formation of H* and N* from NH* on a HfN(100) slab whose termination exposes both Hf and N atoms
functional: RPBE//rev-vdW-DF2
remark: not checked against measurements; the program warned about an electronic state
reaction energy (each species adsorbed separately): 1.05 eV

InGaZnO₄ glass, reaction Ga-O + HF → Ga-F + H-O of one molecule with one Ga-O bond, lowest located in a site search for this bond type
functional: r2SCAN on r2SCAN+rVV10 geometries
remark: the same calculation in r2SCAN+rVV10 missed its lab check on reaction energies; a learned potential made the glass; the search is unsure in glasses with a metal; the attacked bond doesn't fully break
reaction energy (from the free gas and the empty glass, negative if favourable): -1.29 eV

surface reaction Rh(CH₂CHCHCH₂)(ads) + O(ads) → Rh(ads) + CH₂CHCHCH₂O(ads) on Rh(211)
functional: optB88-vdW//rev-vdW-DF2
remark: this method puts whole depositions too far uphill
reaction energy (each species adsorbed separately): 0.70 eV

CHNC* dissociation into CH* and CN* on Ru(0001)
functional: rev-vdW-DF2
remark: not checked against measurements
reaction energy (each species adsorbed separately): -0.89 eV